Simulation summary

crystal, symmetry, functional, cell volume per atom [A^3/atom]
SrGa₂Sn₃, No. 179, r²SCAN, 29